CaMgCu (P4/nmm) | HSE06 | density of states within about 0.2 eV of the Fermi level: 0.579 states/eV per atom
Zr7Mo (P4/mmm), on the lattice of Ta7Mo | PBEsol | density of states within about 0.2 eV of the Fermi level: 1.260 states/eV per atom
cubic In₄Sb₃Bi (P-43m), +1.5% equibiaxial strain in (001) | MACE-MPA-0 (machine-learned potential) | energy relative to the unstrained cell: 2.039 meV/atom | mean in-plane stress, positive in tension: 0.589 GPa
tetragonal ordered MgSn₀.₅Si₀.₅P₂ (I-4) | PBEsol | calculated band gap: 1.57 eV